DFT results

r²SCAN+rVV10 gives one Ti atom on a perfect, vacancy-free 1H-WSe$_2$ ML sheet (freestanding) (TS for passing through the sheet) (remark: the highest hop lies on one face, not in the crossing) a deformation energy of the sheet of 4.36 eV.
r²SCAN+rVV10 gives isolated Sn atom on substrate-free single-layer h-BN with a 21.8° misorientation tilt boundary of pentagons and heptagons having homonuclear N-N bonds (TS for passing through the sheet) a deformation energy of the sheet of 10.04 eV.
r²SCAN+rVV10 predicts that one W atom on free-standing monolayer 1H-MoS2 with two neighbouring empty S columns (at the transition state for passing through) has a deformation energy of the sheet of 2.95 eV.
r²SCAN+rVV10 predicts that lone In atom on a one-layer-thick, defect-free h-BN membrane without a substrate (TS for passing through the sheet) has a deformation energy of the sheet of 13.32 eV.
r²SCAN+rVV10 gives one Ru atom on a substrate-free 1H-WSe$_2$ single layer with an isolated Se vacancy in the upper atomic plane of Se (TS for passing through the sheet) a deformation energy of the sheet of 5.96 eV.
r²SCAN+rVV10 predicts that one In atom on free-standing monolayer GaSe with one Se vacancy in the upper face (at the transition state for passing through) has a deformation energy of the sheet of 3.75 eV.
r²SCAN+rVV10 gives one V atom on free-standing monolayer h-BN with a divacancy (at the transition state for passing through) a deformation energy of the sheet of 1.04 eV.
r²SCAN+rVV10 predicts that one antimony atom on free-standing monolayer 1H-WS$_2$ with oxygen in place of one sulfur of the upper face (TS for passing through the sheet) has a deformation energy of the sheet of 9.48 eV.
r²SCAN+rVV10 predicts that Mg/1H-MoSe$_2$ free-standing monolayer with a four-Se vacancy cluster made of two adjacent empty columns (one Mg atom) (TS for passing through the sheet) has a deformation energy of the sheet of 0.91 eV.
r²SCAN+rVV10 gives isolated Cs atom on substrate-free single-layer h-BN with a 21.8° misorientation tilt boundary of pentagons and heptagons having homonuclear B-B bonds (TS for passing through the sheet) a deformation energy of the sheet of 10.94 eV.
r²SCAN+rVV10 gives lone Cr adatom on a suspended 1H-MoS$_2$ sheet, one layer thick, where the three S columns around one ring are vacant (TS for passing through the sheet) a deformation energy of the sheet of 1.72 eV.
r²SCAN+rVV10 predicts that isolated Sb atom on substrate-free single-layer h-BN with a 21.8° misorientation tilt boundary of pentagons and heptagons having homonuclear N-N bonds (TS for passing through the sheet) has a deformation energy of the sheet of 9.80 eV.
rev-vdW-DF2 predicts that one Y atom on a substrate-free 1H-NbS$_2$ single layer with an isolated S vacancy in the upper atomic plane of S (TS for passing through the sheet) has a deformation energy of the sheet of 4.87 eV.
r²SCAN+rVV10 gives one Ni atom on free-standing pristine monolayer h-BN, at 6% biaxial tension (TS for passing through the sheet) a deformation energy of the sheet of 4.21 eV.
r²SCAN+rVV10 predicts that lone Pd atom on a one-layer-thick, defect-free h-BN membrane without a substrate (TS for passing through the sheet) has a deformation energy of the sheet of 10.90 eV.
r²SCAN+rVV10 predicts that one Li atom on unsupported 1H-MoS$_2$ monolayer at 2% biaxial tensile strain with a closest pair of S vacancies split between the two faces (TS for passing through the sheet) (remark: the path crosses beside the opening) has a deformation energy of the sheet of 2.14 eV.
r²SCAN+rVV10 predicts that Cr single atom on pristine GaS monolayer, free-standing (TS for passing through the sheet) has a deformation energy of the sheet of 2.74 eV.
r²SCAN+rVV10 predicts that one Ne atom on free-standing monolayer 1H-MoS2 with O in place of one S of the upper face (at the saddle point for passage through the sheet) (remark: bonds of the sheet break open; new bonds form within the sheet) has a deformation energy of the sheet of 6.98 eV and a net spin moment of 2 μB.
r²SCAN+rVV10 predicts that one Bi atom on a free-standing GaSe monolayer missing one Se atom from its upper face (TS for passing through the sheet) has a deformation energy of the sheet of 5.05 eV.
r²SCAN+rVV10 gives K/1H-MoSe$_2$ free-standing monolayer with a four-Se vacancy cluster made of two adjacent empty columns (one K atom) (TS for passing through the sheet) a deformation energy of the sheet of 0.90 eV.
r²SCAN+rVV10 predicts that one Ti atom on free-standing pristine monolayer 1H-MoS$_2$, at 4% biaxial tension (TS for passing through the sheet) has a deformation energy of the sheet of 5.18 eV.
r²SCAN+rVV10 predicts that one Ru atom on free-standing monolayer 1H-MoS2 with one S vacancy in the upper face, at 2% biaxial tension (at the transition state for passing through) has a deformation energy of the sheet of 4.79 eV.
r²SCAN+rVV10 predicts that lone vanadium atom on a free-standing one-layer 1H-MoSe$_2$ membrane with one vacant Se column (two Se atoms missing) (TS for passing through the sheet) has a deformation energy of the sheet of 4.89 eV.
r²SCAN+rVV10 gives single Pt atom on freestanding monolayer 1H-MoSe$_2$ with a V_Mo defect (TS for passing through the sheet) a deformation energy of the sheet of 0.31 eV.